Computed values

At the DFT-PBEsol level, a (001)-oriented AgCu surface in P4/nmm (14.3 Å thin film) shows an electron work function of 4.54 eV.
At the DFT (LDA) level, BPS4 in I-4 shows a bulk elastic modulus of 46 GPa.
According to PET-OMat-S (machine-learned potential), Zr2AlN3 in I4/mmm has an E_form of -1.47 eV atom⁻¹.
At the DFT-PBE level, the point defect As_{O} (site 1 of 3) in Ta2O5 in Pbam (1/20 substitution) (remark: doubtful: it includes the strain energy of another functional's geometry) shows a substitutional energy of 5.33 eV.